First-principles data

ScTaGa (space group P4/nmm) was studied in r²SCAN, where its ρλ along the worst axis equals 199 ×10⁻¹⁶ Ω m².